formula	space group	case	method	net magnetization [μ_B/atom]
B19 TiAu	Pmma	(100) surface, 4.6 Å film	PBEsol+SOC	0.68
tetragonal Cu4MnTe4	I-42m, tetragonal	(001)-oriented surface, d_slab = 17.7 Å	r2SCAN	0.39
tetragonal RbCo2Se2	I4/mmm, tetragonal	(101)-oriented surface, d_slab = 3.7 Å	HSE06	0.91
monoclinic ZrV2SnSe8	C2, monoclinic	-	LDA	0.14
Nb2Mn3Al	P63/mmc	-	MS1	0.45
rhombohedral CoPt2Pd	R-3m, rhombohedral	(11-20)-oriented surface, d_slab = 4.1 Å	PBEsol+SOC	0.78
Rb2LiCrI6	-	thin (10-10)-oriented layer, with a thickness of about 14 Å, orientation given in the ordered crystal's own axes	r2SCAN	0.30
cubic CoPtZn2	Fm-3m, cubic	(110)-oriented surface, d_slab = 10.4 Å	mBEEF	0.40
cerium dicarbide	-	thin (110)-oriented layer, thickness ≈ 10 Å, Ca substituted for the outermost Ce	r2SCAN	0.14
tetragonal FeRhCu2	I-4m2, tetragonal	(100)-oriented surface, d_slab = 7.3 Å	HSEsol	1.06
Co3PdNi6	P21/m	(010) surface, 5.2 Å film	PBEsol	1.01
hexagonal Ti2NiAl3	P6_3/mmc, hexagonal	-	HSE12s	0.50
cubic MnGa12	Im-3, cubic	-	MVS	0.24
tetragonal ScMn2Al5	I4/mmm, tetragonal	(100)-oriented surface, d_slab = 9.8 Å	HSE06	0.91
cubic Cs2CrF6	Fm-3m, cubic	-	r2SCAN+rVV10	0.22
tetragonal Ti2Co	I4/mmm, tetragonal	(101)-oriented surface, d_slab = 11.3 Å	HSE06	0.25